First-principles data

- GaAs (F-43m), Si on As's site at the Ga core of the Frank partial of vacancy type, Burgers vector 1/3⟨111⟩, line along ⟨110⟩, fault plane (111), lowest core structure found, one defect per 16.0 Å of line: HSE06 on r2SCAN geometries (remark: not checked against measurements) thermodynamically stable defect charge state at the core, midgap Fermi level -1 e, most stable charge state in the bulk with the Fermi level at mid-gap -1 e
- ZnO (zinc(II) oxide) (No. 186), wurtzite structure, under a constant hydrostatic pressure of 8 GPa, in tension along [0001], other stresses relaxed, stress and strain counted from the hydrostatic state: r2SCAN H(ε = 15%) − H(ε = 0) in tension 133.9 meV per atom, H(ε = 17.5%) − H(ε = 0) in tension 186.2 meV per atom, H(ε = 20%) − H(ε = 0) in tension 246.0 meV per atom, H(ε = 22.5%) − H(ε = 0) in tension 310.8 meV per atom, H(ε = 23.8%) − H(ε = 0) in tension 343.4 meV per atom, H(ε = 25%) − H(ε = 0) in tension 373.4 meV per atom
- cyclo[CCCH2CHCHCHCHCH]* → cyclo[CCCH2CHCCHCHCH]* + H* on Rh(100): harmonic transition-state theory on r2SCAN+rVV10//rev-vdW-DF2 (remark: the same calculation in rev-vdW-DF2 missed its lab check on barriers) 200 °C forward rate constant, log10(k/s⁻¹) 9.0, 300 °C forward rate constant, log10(k/s⁻¹) 9.7, 400 °C forward rate constant, log10(k/s⁻¹) 10.2, log10 of the backward rate constant in site⁻¹ s⁻¹ at 300 °C and unit coverages 8.0
- Ta4N3 (No. 139), Cu interstitial (Cu_i), vacancy-ordered rock-salt structure: RPBE on r2SCAN geometries (remark: not checked against measurements) E_sol(Cu) vs. bulk Cu 3.36 eV
- Si3H8 on Si-terminated IrSi(011) (cell axes b < a < c) pre-covered with 8.9 Cl/nm², 1.57 nm² cell: RPBE//rev-vdW-DF2 (remark: the same calculation in rev-vdW-DF2 missed its lab check on clean surfaces; an adsorbed state may be short-lived; it may split as it lands; it binds differently on the clean surface) shift in adsorption energy vs. the clean surface (positive if weaker) -0.17 eV
- Si2Cl6* scission to SiCl2SiCl3* + Cl* on Si-terminated Mo3Si (110) precovered by 7.4 Cl nm⁻², 1.35 nm² cell: harmonic transition-state theory on optB88-vdW//rev-vdW-DF2 (remark: the same calculation in rev-vdW-DF2 missed its lab check on clean surfaces' barriers; the barrier may be too high, as the path starts above the reactants' lowest state; the layer rearranges into a higher form than its reference, and a lower one may exist; may be too fast, as any rise to the separated fragments isn't counted) 200 °C forward rate constant, log10(k/s⁻¹) -12.1, 300 °C forward rate constant, log10(k/s⁻¹) -8.0, 400 °C forward rate constant, log10(k/s⁻¹) -5.1, base-10 logarithm of the reaction probability per incident gas molecule at 300 °C, if not blocked by the layer -19.7
- Si (Fd-3m), As on Si's site at the 90° Shockley partial, Burgers vector 1/6⟨112⟩, line along ⟨110⟩, glide plane (111), core structure: glide set, with the single-period reconstruction, one defect per 15.4 Å of line: r2SCAN As nearest-neighbour distance at the dislocation core (q = +1) 2.36 Å, net atomic charge of As at the dislocation core from Löwdin population analysis, charge state +1 0.06 e, distance from the dislocation core center to the most stable site, q = +1 3.7 Å, ΔV/V (Voronoi) of its most favorable site in the clean core (q = +1) -6.1 %
- OH-terminated SiO2(101) (α-cristobalite, single silanols, 4.9 OH nm⁻²), etch step (*O)SiF3 + HF(g) + H2O(g) → *OH + H2O(g) + SiF4(g) (HF breaking the last Si-O back bond, with H2O as the proton's relay), 1.63 nm² cell: r2SCAN+rVV10 (remark: the saddle covers only a later part of the step; the saddle covers only part of the step) dipole change Δμ per cell along the outward surface normal (TS minus starting surface) -0.24 e Å
- non-crystalline In–Ga–Zn oxide with [In]:[Ga]:[Zn] = 5:1:3, In atom (bonded to 5 O; to 6 O without the defect; 2.47 Å from the defect) at an O vacancy (charge +2; the missing O was bonded to 3 In and 1 Zn; nearest metals Zn at 2.1 Å, In at 2.5 Å, In at 2.6 Å, In at 2.8 Å and Zn at 3.1 Å): HSE06 on r2SCAN geometries (remark: such values missed their lab check, which had only other elements; a learned potential made the glass; includes a lasting rearrangement of the glass) ¹¹⁵In quadrupolar coupling constant C_Q -233 MHz
- β-Si3N4(0001) facet functionalized with F at 6.0/nm² and NH at 6.0/nm², ligand transfer F* + AlCl(CH3)2 → CH3* + AlFCl(CH3), which hands CH3 to a top Si atom (originally bonded to 3 N and 1 F), 1.50 nm² cell: r2SCAN+rVV10 d(C–Si) of the new bond in the product 1.86 Å
- wet-etch step in which aqueous H3PO4 and H3O⁺ together break the Si-O bond of the SiGe oxide model Si(OH)3-OGe(OH)3, 3 further explicit waters, etchant at 1 mol/L, its parts already together, a second alternative to the lowest path found, associative path: LC-ωPBE-D3(BJ)/SMD//B3LYP-D4 (remark: this method missed its lab check) Gibbs energy of activation at 25 °C taken as the largest increase from the reactants or any preceding minimum 58.5 kJ mol⁻¹
- surface reaction NH2(a) → NH(a) + H(a) on Ru(10-15) at a pre-existing NH coverage of 8.9 nm⁻², 1.35 nm² cell: optB88-vdW//rev-vdW-DF2 (remark: not checked against measurements; the layer rearranges into a higher form than its reference, and a lower one may exist) reaction energy for separately adsorbed reactants and products 0.46 eV
- CH3CH(CH)NC(CH3)NCH(CH2)CH3 + O → CH3CH(CH)NC(CH3)NCH(CH)CH3 + OH reaction with all species adsorbed on Co(0001): harmonic transition-state theory on optB88-vdW//rev-vdW-DF2 (remark: the same calculation in rev-vdW-DF2 missed its lab check on barriers; the barrier may be far too high, as the path may not begin at the reactant's lowest pose) log₁₀(k1/s⁻¹), forward step, per site with θ = 1 for each adsorbed reactant, T = 200 °C 1.3, log₁₀(k1/s⁻¹), forward step, per site with θ = 1 for each adsorbed reactant, T = 300 °C 3.4, log₁₀(k1/s⁻¹), forward step, per site with θ = 1 for each adsorbed reactant, T = 400 °C 4.9, log10 of the backward rate constant in site⁻¹ s⁻¹ at 300 °C and unit coverages 3.6
- amorphous Ga-Zn oxide (Ga:Zn = 5:1), O atom (neighbours Ga at 1.93 Å (which has 5 O), Ga at 1.94 Å (4 O), Ga at 1.97 Å (3 O), Zn at 2.25 Å (6 O); 2.79 Å from the defect) at an O vacancy holding one H (charge -1; as H on metal; the missing O was bonded to 3 Ga; nearest metals Ga at 1.6 Å, Ga at 1.7 Å, Ga at 2.1 Å, Ga at 3.2 Å and Ga at 3.6 Å): HSE06 on r2SCAN geometries (remark: such values missed their lab check; a learned potential made the glass; metals trap two of the electrons) ¹⁷O quadrupole coupling C_Q (eQV_zz/h) 2.14 MHz, quadrupolar asymmetry 0.65
- monoclinic hafnium dioxide, F-Sc pair (FO–ScHf), in its lowest form at each charge: HSE06 (remark: the supercell may bias an open shell's anisotropy; not checked against measurements) lowest principal value of the defect elastic dipole, q = +1, Fermi energy at the valence-band maximum (expansion positive) 0.2 eV, middle eigenvalue of the elastic dipole tensor, charge state +1, EF at the valence band maximum (positive for lattice expansion) 1.0 eV, largest eigenvalue of the defect force-dipole tensor at charge +1, with the Fermi level at the valence band edge (positive when the defect expands the lattice) 1.8 eV
- Pd at the Rh/β-Si3N4 coincidence phase boundary, (111) plane of Rh against (0001) plane of β-Si3N4, substituting on the most compressed Rh site, one solute atom per 1.56 nm², matched at 25:3 surface cells, rotated by 30°, Si3N4 strained by 2% and 2%: r2SCAN (remark: not checked against measurements; an idealized interface, with no sites tried inside the Si3N4) solute segregation energy, referenced to a substitutional site in bulk Rh (negative values favour segregation) 0.06 eV
- amorphous In-Zn oxide (In:Zn = 2:1), O atom (bonded to 2 In and 2 Zn; 2.64 Å from the defect) at interstitial H (charge -1; as H on metal; nearest metals Zn at 1.8 Å, In at 1.9 Å, Zn at 2.3 Å, Zn at 2.9 Å and In at 3.5 Å): LAK on r2SCAN geometries (remark: such values missed their lab check; a learned potential made the glass; usually not the lowest form at this charge) ¹⁷O quadrupole coupling C_Q (eQV_zz/h) 1.40 MHz
- AlN(0001), with NH2 on three in four of the top Al atoms and NH3 on the rest, band of the wag of NH2 bonded to Al (mixed with the torsion of NH2 bonded to Al; the 3rd highest in wavenumber of 4 such; 3 modes per cell), 1.0 nm² cell: PBEsol (remark: not checked against measurements; the slab has an unscreened polarization field) surface-normal component of the infrared intensity per cell 2.8 km/mol
- initially bare Mo(100), after adsorbing 1.3 Br per nm², 0.79 nm² cell: r2SCAN+rVV10 (remark: a rebuilt layer, which a real surface needn't reach; from a provisional projection; r2SCAN+rVV10's magnetism here may be an artefact) pre-modification mean ICOHP of the Mo-Mo back bonds that survive, at surface Mo that becomes bonded to 1 added Br -2.18 eV, avg. ICOHP (Mo–Mo back bonds, intact), after modification, surface Mo bound to 1 added Br -1.90 eV
- C (carbon) (No. 227), Re substitutional (ReC), net spin 1 μB at charge 0 and 0 μB at charge -1: HSE06 mass-weighted atomic displacement between the relaxed 0 and -1 charge states 0.19 amu^½ Å, largest single-atom relaxation between charge states 0 and -1 0.01 Å
- gaseous Ti(SH)4, name: tetrakis(sulfanyl)titanium: G0W0@ωB97X-D3(BJ)//ωB97X-D3(BJ) (remark: not checked against measurements) electron binding energy of occupied level 7, numbered downward from the highest with degenerate levels taken together 22.1 eV, electron binding energy of occupied level 8, numbered downward from the highest with degenerate levels taken together 22.6 eV
- intermediate formed when InCl3 undergoes gas-phase ligand exchange with BBr3 to yield InBrCl2 and BBr2Cl, singlet, with both the old and the new bonds: ωB97M-V//ωB97X-D3(BJ) (remark: not checked against measurements) ΔH_298 with respect to the isolated reactants -37.7 kJ mol⁻¹
- unsupported (111) nanosheet comprising 5 cationic layers of orthorhombic Pca21-ZrO2, polar axis c, at -1.5% biaxial strain, with 1 × (OH⁻ added on the positive face and H⁺ added on the negative face) per 44 Å² cell: one-shot HSE06 on r2SCAN+rVV10 orbitals and geometries (remark: not checked against measurements; the bare film is only metastable) H2O adsorption energy per pair of charges placed on the faces, relative to the clean slab (negative if exothermic) -2.037 eV
- gas-phase reaction V(N(CH3)2)4 + OH → V(CH3NCH2)(N(CH3)2)3 + H2O: PW6B95-D3(BJ)//ωB97X-D3(BJ) (remark: the same calculation in ωB97M-V missed its lab check on transition metals' reaction enthalpies; a ground state's spin is unsure) H(products) − H(reactants) at 298 K -154.6 kJ mol⁻¹